Relaxed structures from a DFT study of O2 adsorbed on α-quartz SiO2(10-10) with 7.6 vicinal silanols per nm²

They can include metastable forms and reference structures, such as a clean host or a free molecule. Learned potentials proposed many of the starting structures, and made any amorphous part.

A slab (H20O72Si30, net moment 2 μB), relaxed in r2SCAN+rVV10 with the first 50 atoms held:
122
Lattice="11.1211 0 0 0.9374 11.7659 0 0 0 26" pbc="T T F"
O 2.27 1.44 5
O 9.13 3.794 5
O 4.869 6.147 5
O 11.729 8.5 5
O 7.468 10.853 5
H 1.326 1.627 5.058
H 8.186 3.98 5.058
H 3.925 6.333 5.058
H 10.785 8.686 5.058
H 6.524 11.04 5.058
H 9.507 0.821 5.15
H 5.245 3.174 5.15
H 0.985 5.527 5.15
H 7.845 7.88 5.15
H 3.584 10.234 5.15
O 10.154 1.363 5.607
O 5.894 3.716 5.607
O 1.633 6.069 5.607
O 8.493 8.422 5.607
O 4.232 10.776 5.607
Si 2.844 0.477 6.166
Si 9.704 2.83 6.166
Si 5.443 5.183 6.166
Si 1.182 7.536 6.166
Si 8.042 9.889 6.166
O 4.239 1.069 6.729
O 11.099 3.422 6.729
O 6.838 5.776 6.729
O 2.577 8.129 6.729
O 9.437 10.482 6.729
O 1.736 0.404 7.335
O 8.596 2.757 7.335
O 4.335 5.111 7.335
O 11.195 7.464 7.335
O 6.935 9.817 7.335
O 6.589 1.14 7.897
O 2.328 3.493 7.897
O 9.188 5.846 7.897
O 4.928 8.199 7.897
O 11.788 10.553 7.897
Si 5.005 1.33 8.123
Si 0.744 3.684 8.123
Si 7.604 6.037 8.123
Si 3.343 8.39 8.123
Si 10.203 10.743 8.123
Si 8.002 1.723 8.425
Si 3.741 4.076 8.425
Si 10.601 6.429 8.425
Si 6.34 8.782 8.425
Si 2.079 11.135 8.425
O 9.005 0.482 8.652
O 4.744 2.835 8.651
O 0.484 5.189 8.651
O 7.343 7.542 8.652
O 3.082 9.895 8.652
O 4.447 0.283 9.218
O 11.308 2.637 9.218
O 7.049 4.99 9.219
O 2.788 7.342 9.218
O 9.647 9.695 9.218
O 0.942 0.156 9.817
O 7.802 2.509 9.817
O 3.543 4.861 9.817
O 10.4 7.214 9.817
O 6.14 9.568 9.817
Si 0.6 1.624 10.402
Si 7.461 3.976 10.403
Si 3.2 6.329 10.401
Si 10.058 8.682 10.402
Si 5.796 11.035 10.401
O 1.921 2.2 11.142
O 8.781 4.549 11.147
O 4.519 6.902 11.145
O 11.379 9.254 11.144
O 7.116 11.61 11.144
O 10.46 1.5 11.401
O 6.198 3.851 11.4
O 1.936 6.201 11.396
O 8.796 8.556 11.399
O 4.534 10.909 11.399
O 4.272 2.294 12.386
O 11.133 4.649 12.389
O 6.871 7 12.39
O 2.61 9.352 12.388
O 9.47 11.705 12.382
Si 6.947 0.195 12.52
Si 2.686 2.549 12.52
Si 9.547 4.901 12.524
Si 5.285 7.254 12.523
Si 1.024 9.607 12.521
Si 9.985 0.61 12.671
Si 5.726 2.964 12.672
Si 1.466 5.318 12.671
Si 8.325 7.67 12.673
Si 4.063 10.023 12.672
O 6.763 1.75 12.893
O 2.503 4.104 12.897
O 9.363 6.456 12.896
O 5.102 8.81 12.893
O 11.961 11.162 12.891
O 2.13 1.594 13.726
O 8.993 3.949 13.733
O 4.728 6.303 13.732
O 11.589 8.656 13.73
O 7.33 11.009 13.729
H 2.823 0.028 14.016
O 10.11 1.495 14.014
H 1.2 1.667 13.993
H 9.686 2.378 14.022
O 5.854 3.855 14.012
H 8.06 4.011 13.993
H 5.421 4.734 14.018
O 1.602 6.217 14.006
H 3.795 6.367 13.989
H 1.169 7.096 14.009
O 8.457 8.563 14.012
H 10.656 8.718 13.989
H 8.025 9.442 14.017
O 4.193 10.915 14.011
H 6.398 11.072 13.99
O 0.651 3.683 15.572
O 1.674 3.873 16.18

A slab (H20O72Si30, net moment 2 μB), relaxed in r2SCAN+rVV10 with the first 50 atoms held:
122
Lattice="11.1211 0 0 0.9374 11.7659 0 0 0 26" pbc="T T F"
O 2.27 1.44 5
O 9.13 3.794 5
O 4.869 6.147 5
O 11.729 8.5 5
O 7.468 10.853 5
H 1.326 1.627 5.058
H 8.186 3.98 5.058
H 3.925 6.333 5.058
H 10.785 8.686 5.058
H 6.524 11.04 5.058
H 9.507 0.821 5.15
H 5.245 3.174 5.15
H 0.985 5.527 5.15
H 7.845 7.88 5.15
H 3.584 10.234 5.15
O 10.154 1.363 5.607
O 5.894 3.716 5.607
O 1.633 6.069 5.607
O 8.493 8.422 5.607
O 4.232 10.776 5.607
Si 2.844 0.477 6.166
Si 9.704 2.83 6.166
Si 5.443 5.183 6.166
Si 1.182 7.536 6.166
Si 8.042 9.889 6.166
O 4.239 1.069 6.729
O 11.099 3.422 6.729
O 6.838 5.776 6.729
O 2.577 8.129 6.729
O 9.437 10.482 6.729
O 1.736 0.404 7.335
O 8.596 2.757 7.335
O 4.335 5.111 7.335
O 11.195 7.464 7.335
O 6.935 9.817 7.335
O 6.589 1.14 7.897
O 2.328 3.493 7.897
O 9.188 5.846 7.897
O 4.928 8.199 7.897
O 11.788 10.553 7.897
Si 5.005 1.33 8.123
Si 0.744 3.684 8.123
Si 7.604 6.037 8.123
Si 3.343 8.39 8.123
Si 10.203 10.743 8.123
Si 8.002 1.723 8.425
Si 3.741 4.076 8.425
Si 10.601 6.429 8.425
Si 6.34 8.782 8.425
Si 2.079 11.135 8.425
O 9.005 0.482 8.652
O 4.744 2.835 8.651
O 0.483 5.189 8.652
O 7.343 7.542 8.652
O 3.083 9.895 8.652
O 4.449 0.283 9.219
O 11.309 2.636 9.218
O 7.048 4.99 9.219
O 2.785 7.342 9.217
O 9.648 9.696 9.219
O 0.943 0.155 9.817
O 7.802 2.509 9.817
O 3.54 4.861 9.817
O 10.401 7.215 9.817
O 6.142 9.568 9.817
Si 0.599 1.622 10.401
Si 7.459 3.976 10.402
Si 3.197 6.329 10.401
Si 10.061 8.683 10.403
Si 5.802 11.036 10.402
O 1.918 2.195 11.146
O 8.779 4.549 11.146
O 4.516 6.905 11.142
O 11.383 9.257 11.143
O 7.125 11.611 11.141
O 10.456 1.495 11.395
O 6.197 3.849 11.399
O 1.935 6.203 11.398
O 8.801 8.559 11.404
O 4.542 10.912 11.401
O 4.272 2.292 12.389
O 11.132 4.647 12.389
O 6.871 6.995 12.376
O 2.615 9.354 12.384
O 9.473 11.708 12.397
Si 6.948 0.195 12.521
Si 2.685 2.547 12.522
Si 9.545 4.902 12.522
Si 5.286 7.253 12.517
Si 1.029 9.609 12.519
Si 9.99 0.612 12.673
Si 5.725 2.964 12.672
Si 1.465 5.316 12.672
Si 8.322 7.669 12.671
Si 4.068 10.023 12.671
O 6.763 1.75 12.895
O 2.502 4.102 12.893
O 9.361 6.456 12.896
O 5.105 8.808 12.892
O 11.967 11.164 12.892
O 2.13 1.596 13.731
O 8.992 3.949 13.731
O 4.732 6.302 13.726
O 11.598 8.654 13.727
O 7.323 11.008 13.725
H 2.826 0.026 14.017
O 10.129 1.512 14.007
H 1.196 1.658 13.988
H 9.696 2.391 14.009
O 5.855 3.856 14.011
H 8.059 4.009 13.991
H 5.425 4.735 14.015
O 1.597 6.208 14.011
H 3.8 6.365 13.988
H 1.165 7.088 14.015
O 8.433 8.555 14.015
H 10.674 8.736 14.009
H 8.008 9.437 14.014
O 4.196 10.913 14.012
H 6.391 11.075 13.986
O 10.126 10.745 15.565
O 9.334 11.439 16.15

A slab (H20O72Si30, net moment 2 μB), relaxed in r2SCAN+rVV10 with the first 50 atoms held:
122
Lattice="11.1211 0 0 0.9374 11.7659 0 0 0 26" pbc="T T F"
O 2.27 1.44 5
O 9.13 3.794 5
O 4.869 6.147 5
O 11.729 8.5 5
O 7.468 10.853 5
H 1.326 1.627 5.058
H 8.186 3.98 5.058
H 3.925 6.333 5.058
H 10.785 8.686 5.058
H 6.524 11.04 5.058
H 9.507 0.821 5.15
H 5.245 3.174 5.15
H 0.985 5.527 5.15
H 7.845 7.88 5.15
H 3.584 10.234 5.15
O 10.154 1.363 5.607
O 5.894 3.716 5.607
O 1.633 6.069 5.607
O 8.493 8.422 5.607
O 4.232 10.776 5.607
Si 2.844 0.477 6.166
Si 9.704 2.83 6.166
Si 5.443 5.183 6.166
Si 1.182 7.536 6.166
Si 8.042 9.889 6.166
O 4.239 1.069 6.729
O 11.099 3.422 6.729
O 6.838 5.776 6.729
O 2.577 8.129 6.729
O 9.437 10.482 6.729
O 1.736 0.404 7.335
O 8.596 2.757 7.335
O 4.335 5.111 7.335
O 11.195 7.464 7.335
O 6.935 9.817 7.335
O 6.589 1.14 7.897
O 2.328 3.493 7.897
O 9.188 5.846 7.897
O 4.928 8.199 7.897
O 11.788 10.553 7.897
Si 5.005 1.33 8.123
Si 0.744 3.684 8.123
Si 7.604 6.037 8.123
Si 3.343 8.39 8.123
Si 10.203 10.743 8.123
Si 8.002 1.723 8.425
Si 3.741 4.076 8.425
Si 10.601 6.429 8.425
Si 6.34 8.782 8.425
Si 2.079 11.135 8.425
O 9.005 0.482 8.652
O 4.744 2.836 8.651
O 0.483 5.189 8.652
O 7.343 7.542 8.652
O 3.082 9.895 8.652
O 4.448 0.283 9.218
O 11.309 2.636 9.218
O 7.048 4.989 9.219
O 2.787 7.342 9.218
O 9.644 9.695 9.216
O 0.943 0.155 9.817
O 7.804 2.508 9.817
O 3.541 4.862 9.817
O 10.4 7.214 9.817
O 6.14 9.568 9.817
Si 0.601 1.623 10.401
Si 7.459 3.975 10.402
Si 3.197 6.329 10.402
Si 10.055 8.682 10.4
Si 5.798 11.036 10.402
O 1.922 2.197 11.143
O 8.777 4.549 11.148
O 4.516 6.903 11.147
O 11.374 9.258 11.143
O 7.119 11.612 11.142
O 10.461 1.498 11.399
O 6.194 3.846 11.395
O 1.933 6.202 11.396
O 8.792 8.555 11.396
O 4.538 10.913 11.402
O 4.27 2.294 12.392
O 11.13 4.648 12.393
O 6.868 7.001 12.391
O 2.608 9.351 12.376
O 9.47 11.708 12.384
Si 6.947 0.197 12.52
Si 2.683 2.548 12.523
Si 9.543 4.902 12.525
Si 5.281 7.256 12.524
Si 1.023 9.607 12.518
Si 9.986 0.611 12.67
Si 5.723 2.965 12.672
Si 1.464 5.318 12.672
Si 8.322 7.671 12.672
Si 4.058 10.024 12.671
O 6.761 1.751 12.898
O 2.501 4.104 12.894
O 9.359 6.457 12.895
O 5.096 8.81 12.896
O 11.96 11.162 12.892
O 2.121 1.599 13.729
O 8.988 3.951 13.734
O 4.726 6.304 13.732
O 11.59 8.656 13.727
O 7.33 11.008 13.727
H 2.806 0.027 14.015
O 10.114 1.502 14.011
H 1.188 1.664 13.987
H 9.681 2.38 14.016
O 5.86 3.864 14.006
H 8.054 4.013 13.991
H 5.427 4.743 14.009
O 1.598 6.213 14.009
H 3.793 6.364 13.99
H 1.165 7.091 14.014
O 8.455 8.566 14.009
H 10.657 8.72 13.988
H 8.02 9.444 14.013
O 4.17 10.912 14.012
H 6.406 11.098 14.008
O 4.851 1.3 15.548
O 5.714 1.58 16.341

A slab (H20O72Si30, net moment 2 μB), relaxed in r2SCAN+rVV10 with the first 50 atoms held:
122
Lattice="11.1211 0 0 0.9374 11.7659 0 0 0 26" pbc="T T F"
O 2.27 1.44 5
O 9.13 3.794 5
O 4.869 6.147 5
O 11.729 8.5 5
O 7.468 10.853 5
H 1.326 1.627 5.058
H 8.186 3.98 5.058
H 3.925 6.333 5.058
H 10.785 8.686 5.058
H 6.524 11.04 5.058
H 9.507 0.821 5.15
H 5.245 3.174 5.15
H 0.985 5.527 5.15
H 7.845 7.88 5.15
H 3.584 10.234 5.15
O 10.154 1.363 5.607
O 5.894 3.716 5.607
O 1.633 6.069 5.607
O 8.493 8.422 5.607
O 4.232 10.776 5.607
Si 2.844 0.477 6.166
Si 9.704 2.83 6.166
Si 5.443 5.183 6.166
Si 1.182 7.536 6.166
Si 8.042 9.889 6.166
O 4.239 1.069 6.729
O 11.099 3.422 6.729
O 6.838 5.776 6.729
O 2.577 8.129 6.729
O 9.437 10.482 6.729
O 1.736 0.404 7.335
O 8.596 2.757 7.335
O 4.335 5.111 7.335
O 11.195 7.464 7.335
O 6.935 9.817 7.335
O 6.589 1.14 7.897
O 2.328 3.493 7.897
O 9.188 5.846 7.897
O 4.928 8.199 7.897
O 11.788 10.553 7.897
Si 5.005 1.33 8.123
Si 0.744 3.684 8.123
Si 7.604 6.037 8.123
Si 3.343 8.39 8.123
Si 10.203 10.743 8.123
Si 8.002 1.723 8.425
Si 3.741 4.076 8.425
Si 10.601 6.429 8.425
Si 6.34 8.782 8.425
Si 2.079 11.135 8.425
O 9.005 0.482 8.652
O 4.744 2.836 8.651
O 0.483 5.189 8.652
O 7.343 7.542 8.652
O 3.082 9.895 8.652
O 4.448 0.283 9.219
O 11.31 2.637 9.219
O 7.048 4.989 9.218
O 2.787 7.343 9.218
O 9.645 9.695 9.217
O 0.944 0.155 9.817
O 7.803 2.508 9.817
O 3.541 4.862 9.817
O 10.4 7.214 9.817
O 6.14 9.568 9.817
Si 0.604 1.624 10.402
Si 7.458 3.976 10.402
Si 3.198 6.329 10.402
Si 10.056 8.682 10.401
Si 5.8 11.036 10.403
O 1.927 2.197 11.141
O 8.776 4.549 11.148
O 4.518 6.902 11.146
O 11.376 9.257 11.142
O 7.123 11.611 11.14
O 10.465 1.5 11.401
O 6.193 3.848 11.394
O 1.936 6.203 11.399
O 8.794 8.556 11.398
O 4.542 10.913 11.405
O 4.273 2.295 12.4
O 11.131 4.647 12.388
O 6.87 7 12.39
O 2.61 9.349 12.374
O 9.475 11.708 12.383
Si 6.951 0.197 12.518
Si 2.686 2.548 12.523
Si 9.545 4.9 12.524
Si 5.284 7.254 12.523
Si 1.025 9.606 12.517
Si 9.991 0.61 12.671
Si 5.729 2.965 12.673
Si 1.463 5.317 12.672
Si 8.324 7.67 12.672
Si 4.06 10.022 12.671
O 6.769 1.752 12.891
O 2.501 4.103 12.895
O 9.362 6.456 12.894
O 5.098 8.809 12.897
O 11.965 11.161 12.892
O 2.123 1.596 13.727
O 8.991 3.95 13.733
O 4.73 6.301 13.732
O 11.593 8.655 13.726
O 7.335 11.009 13.725
H 2.805 0.024 14.014
O 10.12 1.501 14.012
H 1.19 1.663 13.986
H 9.687 2.38 14.017
O 5.87 3.865 14.007
H 8.057 4.01 13.99
H 5.435 4.744 14.01
O 1.595 6.209 14.011
H 3.797 6.362 13.991
H 1.164 7.089 14.015
O 8.456 8.563 14.011
H 10.661 8.72 13.988
H 8.024 9.442 14.015
O 4.169 10.908 14.015
H 6.411 11.093 14.007
O 4.941 1.335 15.572
O 4.164 2.044 16.159

A slab (H20O72Si30), relaxed in r2SCAN+rVV10 with the first 50 atoms held:
122
Lattice="11.1211 0 0 0.9374 11.7659 0 0 0 26" pbc="T T F"
O 2.27 1.44 5
O 9.13 3.794 5
O 4.869 6.147 5
O 11.729 8.5 5
O 7.468 10.853 5
H 1.326 1.627 5.058
H 8.186 3.98 5.058
H 3.925 6.333 5.058
H 10.785 8.686 5.058
H 6.524 11.04 5.058
H 9.507 0.821 5.15
H 5.245 3.174 5.15
H 0.985 5.527 5.15
H 7.845 7.88 5.15
H 3.584 10.234 5.15
O 10.154 1.363 5.607
O 5.894 3.716 5.607
O 1.633 6.069 5.607
O 8.493 8.422 5.607
O 4.232 10.776 5.607
Si 2.844 0.477 6.166
Si 9.704 2.83 6.166
Si 5.443 5.183 6.166
Si 1.182 7.536 6.166
Si 8.042 9.889 6.166
O 4.239 1.069 6.729
O 11.099 3.422 6.729
O 6.838 5.776 6.729
O 2.577 8.129 6.729
O 9.437 10.482 6.729
O 1.736 0.404 7.335
O 8.596 2.757 7.335
O 4.335 5.111 7.335
O 11.195 7.464 7.335
O 6.935 9.817 7.335
O 6.589 1.14 7.897
O 2.328 3.493 7.897
O 9.188 5.846 7.897
O 4.928 8.199 7.897
O 11.788 10.553 7.897
Si 5.005 1.33 8.123
Si 0.744 3.684 8.123
Si 7.604 6.037 8.123
Si 3.343 8.39 8.123
Si 10.203 10.743 8.123
Si 8.002 1.723 8.425
Si 3.741 4.076 8.425
Si 10.601 6.429 8.425
Si 6.34 8.782 8.425
Si 2.079 11.135 8.425
O 9.005 0.483 8.652
O 4.745 2.836 8.65
O 0.485 5.189 8.653
O 7.343 7.542 8.651
O 3.081 9.894 8.653
O 4.448 0.283 9.216
O 11.288 2.632 9.204
O 7.056 4.992 9.23
O 2.796 7.338 9.214
O 9.654 9.695 9.221
O 0.936 0.155 9.816
O 7.788 2.501 9.82
O 3.552 4.859 9.82
O 10.401 7.213 9.818
O 6.146 9.573 9.815
Si 0.586 1.625 10.39
Si 7.503 3.98 10.405
Si 3.251 6.34 10.393
Si 10.068 8.684 10.405
Si 5.796 11.039 10.403
O 8.893 4.529 11.047
O 1.905 2.224 11.107
O 4.6 6.91 11.086
O 11.397 9.245 11.143
O 7.104 11.618 11.16
O 10.459 1.493 11.404
O 2.026 6.25 11.435
O 8.81 8.57 11.408
O 4.525 10.909 11.389
O 6.311 3.886 11.487
O 4.301 2.281 12.219
O 11.218 4.677 12.337
Si 9.632 4.933 12.419
O 6.91 7.002 12.389
O 2.622 9.35 12.403
O 9.459 11.712 12.373
Si 6.936 0.183 12.541
Si 2.73 2.546 12.453
Si 5.324 7.256 12.49
Si 1.032 9.592 12.527
Si 9.98 0.596 12.669
Si 5.719 2.948 12.673
Si 1.546 5.326 12.674
Si 8.361 7.664 12.679
Si 4.078 10.018 12.667
O 9.43 6.463 12.836
O 2.567 4.095 12.872
O 5.122 8.806 12.868
O 11.951 11.147 12.896
O 6.726 1.725 12.962
O 8.917 3.91 13.526
O 2.211 1.583 13.671
O 4.712 6.307 13.676
O 11.607 8.631 13.73
O 7.346 10.963 13.734
H 5.156 4.685 13.943
H 2.886 0.026 14.005
O 10.09 1.484 14.012
H 1.295 1.669 13.974
H 9.632 2.344 13.985
O 5.577 3.802 14.04
O 1.653 6.19 14.034
H 3.793 6.444 13.961
H 1.207 7.062 14.044
O 8.523 8.54 14.024
H 10.673 8.686 13.993
H 8.085 9.415 14.041
O 4.234 10.902 14.01
H 6.416 11.015 14.007
O 8.896 4.502 14.901
H 7.031 4.628 14.956
O 7.759 5.29 14.981

A slab (H20O72Si30, net moment 2 μB), relaxed in r2SCAN+rVV10 with the first 50 atoms held:
122
Lattice="11.1211 0 0 0.9374 11.7659 0 0 0 26" pbc="T T F"
O 2.27 1.44 5
O 9.13 3.794 5
O 4.869 6.147 5
O 11.729 8.5 5
O 7.468 10.853 5
H 1.326 1.627 5.058
H 8.186 3.98 5.058
H 3.925 6.333 5.058
H 10.785 8.686 5.058
H 6.524 11.04 5.058
H 9.507 0.821 5.15
H 5.245 3.174 5.15
H 0.985 5.527 5.15
H 7.845 7.88 5.15
H 3.584 10.234 5.15
O 10.154 1.363 5.607
O 5.894 3.716 5.607
O 1.633 6.069 5.607
O 8.493 8.422 5.607
O 4.232 10.776 5.607
Si 2.844 0.477 6.166
Si 9.704 2.83 6.166
Si 5.443 5.183 6.166
Si 1.182 7.536 6.166
Si 8.042 9.889 6.166
O 4.239 1.069 6.729
O 11.099 3.422 6.729
O 6.838 5.776 6.729
O 2.577 8.129 6.729
O 9.437 10.482 6.729
O 1.736 0.404 7.335
O 8.596 2.757 7.335
O 4.335 5.111 7.335
O 11.195 7.464 7.335
O 6.935 9.817 7.335
O 6.589 1.14 7.897
O 2.328 3.493 7.897
O 9.188 5.846 7.897
O 4.928 8.199 7.897
O 11.788 10.553 7.897
Si 5.005 1.33 8.123
Si 0.744 3.684 8.123
Si 7.604 6.037 8.123
Si 3.343 8.39 8.123
Si 10.203 10.743 8.123
Si 8.002 1.723 8.425
Si 3.741 4.076 8.425
Si 10.601 6.429 8.425
Si 6.34 8.782 8.425
Si 2.079 11.135 8.425
O 9.005 0.482 8.652
O 4.743 2.835 8.652
O 0.483 5.189 8.652
O 7.344 7.542 8.652
O 3.083 9.895 8.652
O 4.449 0.282 9.218
O 11.308 2.637 9.218
O 7.046 4.989 9.217
O 2.786 7.343 9.218
O 9.648 9.696 9.219
O 0.941 0.155 9.817
O 7.801 2.509 9.817
O 3.541 4.862 9.817
O 10.401 7.215 9.817
O 6.142 9.567 9.817
Si 0.599 1.622 10.401
Si 7.457 3.976 10.401
Si 3.199 6.33 10.402
Si 10.06 8.682 10.403
Si 5.798 11.035 10.401
O 1.919 2.195 11.144
O 8.777 4.551 11.144
O 4.519 6.906 11.143
O 11.38 9.255 11.147
O 7.118 11.609 11.145
O 10.457 1.496 11.398
O 6.195 3.85 11.398
O 1.938 6.206 11.401
O 8.797 8.557 11.399
O 4.535 10.908 11.396
O 4.271 2.292 12.388
O 11.131 4.645 12.381
O 6.871 7.001 12.386
O 2.611 9.355 12.389
O 9.47 11.706 12.39
Si 6.946 0.195 12.522
Si 2.685 2.548 12.521
Si 9.545 4.901 12.519
Si 5.285 7.255 12.52
Si 1.024 9.607 12.524
Si 9.986 0.611 12.672
Si 5.724 2.963 12.671
Si 1.462 5.316 12.67
Si 8.324 7.67 12.672
Si 4.064 10.025 12.671
O 6.763 1.75 12.893
O 2.501 4.103 12.891
O 9.362 6.456 12.893
O 5.102 8.81 12.897
O 11.961 11.162 12.895
O 2.129 1.597 13.73
O 8.992 3.95 13.729
O 4.729 6.301 13.726
O 11.591 8.656 13.733
O 7.327 11.01 13.731
H 2.829 0.038 14.008
O 10.118 1.504 14.011
H 1.196 1.659 13.989
H 9.686 2.383 14.015
O 5.854 3.856 14.01
H 8.059 4.013 13.989
H 5.421 4.734 14.015
O 1.585 6.202 14.014
H 3.8 6.376 13.995
H 1.161 7.085 14.021
O 8.453 8.562 14.012
H 10.658 8.718 13.992
H 8.02 9.44 14.017
O 4.2 10.925 14.005
H 6.394 11.073 13.989
O 3.242 8.389 15.556
O 4.248 8.577 16.192
